Formula; Symmetry; Case; Method; Result
orthorhombic HfPbS3; #62; temperature: 300; Boltzmann equation in PET-MAD, on a structure that the potential relaxed and DFT didn't; "off-diagonal share of the lattice thermal conductivity at 300 K in an MLIP-based BTE calculation 25 %; fraction of the scattering of heat-carrying phonons arising from four-phonon (4ph) processes at 300 K in a Boltzmann transport calculation with a machine learning interatomic potential (MLIP) 18 %; mean free path above which phonons carry half of the heat at 300 K (Boltzmann transport, machine-learned potential) 3.7 nm"
full-Heusler MnRu2Sb; -; -; PBEsol, quasi-harmonic to first order; "direction-averaged linear CTE at 300 K from PBEsol 8.2 ×10⁻⁶ K⁻¹; linear thermal expansivity α averaged from 300 K to 1000 K using the PBEsol functional 8.6 ×10⁻⁶ K⁻¹; Grüneisen γ (PBEsol, 300 K) 2.00; α_V B_T (300 K, PBEsol) 5.41 MPa/K"
orthorhombic AgTlTe; #62; -; DFT (r2SCAN); "density 8.54 g/cm3; signed distance to the hull of all other phases (positive above) -11 meV atom⁻¹; cohesive energy per atom 2.67 eV/atom"
orthorhombic Mo2Na2O7; #64; -; r2SCAN+rVV10; "Brillouin figure (n⁷p²/ρv)_max 335.3 10⁻⁹ m² s/kg; dn_avg/dP 11.86 10⁻³ per GPa; maximum stress-optic coefficient 7.7 per TPa; maximum acousto-optic figure of merit M_2 for longitudinal waves 8.57 10⁻¹⁵ s³/kg"